DFT results

## La2Cu2Sn3 (space group Cmcm)
DFT-r2SCAN results
electrons per atom (filled shells, Sn 5s): 1.4
band centre from the Fermi level (filled shells, Sn 5s): -7.75 eV
electrons per atom (filled shells, Sn 5p): 2.9
band centre from the Fermi level (filled shells, Sn 5p): -2.66 eV

## NbNiZn (space group #189)
DFT-r2SCAN results
reflectance (450 nm): 57 %
reflectance (550 nm): 57 %
reflectance (633 nm): 57 %
reflectance (650 nm): 58 %

## Sc4Si4Y (space group #19)
DFT-r2SCAN results
mean Bader charge (Y): 1.58 e
mean Bader charge (Sc): 1.47 e
mean Bader charge (Si): -1.86 e

## AgBa2Mg4Sn3 (space group #115)
DFT-r2SCAN results
interband ε2 (3 eV): 18
interband ε2 (5 eV): 4.6

## FeO6ScSr3 (space group #167)
r2SCAN+U results
elastic constant (C11): 209 GPa
elastic constant (C12): 76.7 GPa
elastic constant (C13): 47.7 GPa
elastic constant (C33): 301 GPa
elastic constant (C44): 54.3 GPa
elastic constant (C14): 7.9 GPa

## As2BaBiPd4 (space group #123)
DFT-r2SCAN results
resistivity times mean free path along worst axis: 100 ×10⁻¹⁶ Ω m²

## BiC2Hf4Se (space group #187)
DFT-r2SCAN results
electrons per atom (filled shells, Hf 5d): 3.0
band centre from the Fermi level (filled shells, Hf 5d): -3.71 eV
electrons per atom (filled shells, C 2p): 3.4
band centre from the Fermi level (filled shells, C 2p): -4.02 eV
electrons per atom (filled shells, Bi 6s): 1.7
band centre from the Fermi level (filled shells, Bi 6s): -11.83 eV

## AlCdNpO6 (space group #163)
DFT-r2SCAN results
electron density of states mass: 14 m_e
effective density of conduction states at 300 K: 1.4e+21 per cm³
distance to the next conduction band: 0.00 eV
hole mass: 1.6 m_e
hole density of states mass: 3.6 m_e
effective density of valence states at 300 K: 1.7e+20 per cm³

## TlTbP2Se6 (space group P21)
r2SCAN+rVV10 results
elastic constant (C46): 1.7 GPa

## AuSe6Cl2 (space group P-1)
r2SCAN+rVV10 results
nearest neighbours (Se–Se): 2.33 Å
nearest neighbours (Au–Cl): 2.45 Å

## BaCaMg (space group #107)
DFT-r2SCAN results
log moment slope with log volume: 4.88
hydrostatic bulk modulus: 15.7 GPa

## CuNiCoSe4 (space group Imma)
DFT-r2SCAN results
mean Bader basin volume (Cu): 14.9 Å³
mean Bader basin volume (Ni): 10.5 Å³
mean Bader basin volume (Co): 10.2 Å³
mean Bader basin volume (Se): 22.5 Å³

## Ba8P5At (space group I-4)
r2SCAN+rVV10 results
mean Bader charge (Ba): 1.28 e
mean Bader charge (P): -1.88 e
mean Bader charge (At): -0.80 e

## Al4Co5Si (space group #123)
DFT-r2SCAN results
magnetisation: 0.18 T
spin polarisation at Fermi level: 60 %

## AuPd5Ti6 (space group #71)
DFT-r2SCAN results
states at the Fermi level per eV per atom of its element (Ti 3d): 1.11
states at the Fermi level per eV per atom of its element (Pd 4d): 0.28
states at the Fermi level per eV per atom of its element (Au 5d): 0.14

## ScTa2C3 (space group Immm)
DFT-r2SCAN results
absorption of a small sphere in water (400 to 700 nm): 12 μm²/μm³
absorption of a small sphere in water (700 to 1350 nm): 12 μm²/μm³

## V12Co3Ni (space group Pmmm)
DFT-r2SCAN results
volume: 12.3 Å³ per atom

## CdCl2-type cadmium dibromide
r2SCAN+rVV10 results
formation energy: -1.05 eV per atom
measured: formation enthalpy -314.4 kJ/mol (293 K)

## CrSnMoO6 (space group P42nm)
r2SCAN+U results
field gradient Vzz (Cr): -2.24 ×10²¹ V/m²
field gradient's asymmetry (Cr): 0.92
quadrupole coupling size (Cr): 8.11 MHz
highest NQR line (Cr): 4.59 MHz
field gradient Vzz (Sn): 6.59 ×10²¹ V/m²
field gradient's asymmetry (Sn): 0.07

## Hf2AgAu (space group Pmma)
DFT-r2SCAN results
states at the Fermi level: 0.48 per eV per atom

## C3In2N3Ti8 (space group #164)
DFT-r2SCAN results
colour CIELAB (L*): 78
colour CIELAB (a*): 2
colour CIELAB (b*): 5
colour CIELAB (C*): 6

## Ti3OCl7 (space group Cm)
r2SCAN+U+rVV10 results
magnetic moment: 0.00 μB per atom

## Ir3Ni3Ta2 (space group #47)
DFT-r2SCAN results
remark: metallic, and in good metals electrons carry most of the heat
bulk over shear modulus: 2.01
longitudinal sound speed: 5.31 km/s
transverse sound speed: 2.90 km/s
mean sound speed: 3.24 km/s
Debye temperature: 404 K
minimum lattice thermal conductivity: 1.1 W/(m K)

## TlLaMgBr6 (space group P-31c)
r2SCAN+rVV10 results
electrons per atom (filled shells, Tl 6s): 2.0
band centre from the valence band top (filled shells, Tl 6s): -3.28 eV
electrons per atom (filled shells, Tl 6p): 0.8
electrons per atom (filled shells, La 5d): 1.6
electrons per atom (filled shells, La 4f): 0.2
band centre from the valence band top (filled shells, La 4f): -1.32 eV

## Be2H6Ra (space group #15)
DFT-r2SCAN results
hole mass (at 26° from [101]): 0.84 m_e
hole mass (along b): 2.1 m_e
hole mass (at 17° from [10−1]): 4.1 m_e

## CrSb2Se6Tl3 (space group #12)
r2SCAN+rVV10 results
nearest neighbours (Cr–Se): 2.58 Å
nearest neighbours (Sb–Se): 2.85 Å
nearest neighbours (Tl–Se): 3.19 Å

## HfMnPt2 (space group #123)
DFT-r2SCAN results
reflectance (450 nm): 40 %
reflectance (550 nm): 51 %
reflectance (633 nm): 47 %
reflectance (650 nm): 47 %

## C12H17NO2S4 (space group #2)
DFT-HSE06 results
calculated least direct gap: 4.57 eV
calculated band gap with spin-orbit coupling: 4.50 eV

## Cu10FeGe5S20Zn4 (space group #5)
DFT-r2SCAN results
magnetic moment: 0.00 μB per atom

## LaAuZnGa2 (space group I-4m2)
DFT-r2SCAN results
quadrupole coupling size (Zn): 8.43 MHz
highest NQR line (Zn): 2.53 MHz
field gradient Vzz (Ga): 1.68 ×10²¹ V/m²
field gradient's asymmetry (Ga): 0.54
quadrupole coupling size (Ga): 6.93 MHz
highest NQR line (Ga): 3.63 MHz

## AgLa2Rh2 (space group #127)
DFT-r2SCAN results
interband ε2 (0.5 eV): 36
interband ε2 (0.75 eV): 31
interband ε2 (1 eV): 29
interband ε2 (1.25 eV): 32
interband ε2 (1.5 eV): 32
interband ε2 (2 eV): 24

## As4VW (space group #8)
DFT-r2SCAN results
formation energy: -0.27 eV per atom